{"compound": "Nb2MnNi9", "space_group": "P4/mmm", "method": "r2SCAN+SOC", "MAE per unit volume [MJ/m³]": -0.20, "E_MCA [meV per magnetic atom]": -0.18}
{"compound": "tetragonal ScMnCoGe2", "space_group": "I-4m2", "method": "r2SCAN+SOC", "MAE per unit volume [MJ/m³]": -0.68, "E_MCA [meV per magnetic atom]": -0.16}
{"compound": "orthorhombic Fe2RhPd3", "space_group": "Cmmm", "method": "r2SCAN+SOC", "MAE per unit volume [MJ/m³]": 0.11, "E_MCA [meV per magnetic atom]": 0.029, "magnetic anisotropy field HK [T]": 0.23, "magnetic hardness parameter √(K/(μ₀M_s²))": 0.31, "upper bound on (BH)_max [kJ/m³]": 178}
{"compound": "rhombohedral In2CrVO6", "space_group": "R3", "method": "r2SCAN+SOC", "MAE per unit volume [MJ/m³]": -0.17, "E_MCA [meV per magnetic atom]": -0.060}
{"compound": "rhombohedral CrIr2Pd", "space_group": "R-3m", "method": "r2SCAN+SOC", "MAE per unit volume [MJ/m³]": 0.61, "E_MCA [meV per magnetic atom]": 0.22}
{"compound": "monoclinic Co2Rh3Pt4", "space_group": "C2/m", "method": "r2SCAN+SOC", "MAE per unit volume [MJ/m³]": 2.59, "E_MCA [meV per magnetic atom]": 1.0, "magnetic anisotropy field HK [T]": 8.3}
{"compound": "orthorhombic ZnMnAlS4", "space_group": "Imma", "method": "r2SCAN+SOC", "MAE per unit volume [MJ/m³]": 0.083, "E_MCA [meV per magnetic atom]": 0.066, "magnetic anisotropy field HK [T]": 0.57, "magnetic hardness parameter √(K/(μ₀M_s²))": 0.88, "upper bound on (BH)_max [kJ/m³]": 27}
{"compound": "orthorhombic MgAlVO4", "space_group": "Imma", "method": "r2SCAN+SOC", "MAE per unit volume [MJ/m³]": 0.075, "E_MCA [meV per magnetic atom]": 0.032}